{"compound": "Na₃TaSe₄(411) slab", "space_group": "#217", "method": "r2SCAN+rVV10", "surface energy γ [J/m2]": 0.4}
{"compound": "Cu2Ga", "space_group": "P-62m", "system": "(10-11) surface", "method": "r²SCAN", "surface energy γ [J/m2]": 1.1}
{"compound": "Mg₂SeS(010) slab", "space_group": "#62", "method": "r²SCAN", "surface energy γ [J/m2]": 0.5}
{"compound": "InSn₂Te₂I(021) slab", "space_group": "#63", "method": "r2SCAN+rVV10", "surface energy γ [J/m2]": 0.3}
{"compound": "CuMg24Cd6GaS32", "space_group": "P-43m", "system": "(110) surface", "method": "r²SCAN", "surface energy γ [J/m2]": 0.6}
{"compound": "Ge₂₈Sb₃(213̄1) slab", "space_group": "#160", "method": "r2SCAN+rVV10", "surface energy γ [J/m2]": 1.1}
{"compound": "Ba₃Cu₂ScInO₅Te₂(010) slab", "space_group": "#64", "method": "r²SCAN", "remark": "may be polar", "surface energy γ [J/m2]": 1.1}
{"compound": "Ba10V6O25", "space_group": "P-6", "system": "(0001) surface", "method": "r²SCAN", "surface energy γ [J/m2]": 0.5}
{"compound": "Sc₁₅VRu₈OsPt₇(001) slab", "space_group": "#8", "method": "r²SCAN", "surface energy γ [J/m2]": 1.9}
{"compound": "TiFeOs2Al2", "space_group": "P-3m1", "system": "(0001) surface", "method": "r²SCAN", "surface energy γ [J/m2]": 2.3}
{"compound": "LaNi2Al3", "space_group": "Cmcm", "system": "(100) surface, no spin", "method": "r²SCAN", "surface energy γ [J/m2]": 1.5}
{"compound": "Hf₃Ti₃N₅(133̄) slab", "space_group": "#12", "method": "r²SCAN", "surface energy γ [J/m2]": 1.6}
{"compound": "Mg₃B₂N₄(114) slab", "space_group": "#21", "method": "r²SCAN", "remark": "may be polar", "surface energy γ [J/m2]": 0.9}
{"compound": "TaW2Pd", "space_group": "P4/nmm", "system": "(001) surface", "method": "r²SCAN", "surface energy γ [J/m2]": 2.0}
{"compound": "forsterite (magnesium orthosilicate)", "space_group": "#62", "system": "(010) surface", "method": "r²SCAN", "surface energy γ [J/m2]": 1.2}
{"compound": "TaFe₄Al₂(112̄0) slab", "space_group": "#166", "method": "r²SCAN", "surface energy γ [J/m2]": 2.4}
{"compound": "HfPd(111) slab", "space_group": "#63", "method": "r²SCAN", "surface energy γ [J/m2]": 1.7}
{"compound": "tetragonal TlF", "space_group": "P4/nmm", "system": "(001) surface", "method": "r²SCAN", "surface energy γ [J/m2]": 0.1}
{"compound": "copper metavanadate(11̄0) slab", "space_group": "#2", "method": "r²SCAN", "surface energy γ [J/m2]": 0.4}
{"compound": "Mg2Ni3Ga", "space_group": "R-3m", "system": "(10-11) surface, no spin", "method": "r²SCAN", "surface energy γ [J/m2]": 1.7}
{"compound": "RhCuAl2", "space_group": "Cmme", "system": "(112) surface", "method": "r2SCAN+rVV10", "surface energy γ [J/m2]": 2.2}
{"compound": "monoclinic NbO(PO4)", "space_group": "P21/c", "system": "(100) surface", "method": "r²SCAN", "remark": "perhaps lowered by a distortion", "surface energy γ [J/m2]": 1.0}
{"compound": "CoV₃N₄(0001) slab", "space_group": "#194", "method": "r²SCAN", "surface energy γ [J/m2]": 2.8}
{"compound": "WMoO₆(001) slab", "space_group": "#14", "method": "r2SCAN+U", "surface energy γ [J/m2]": 0.3}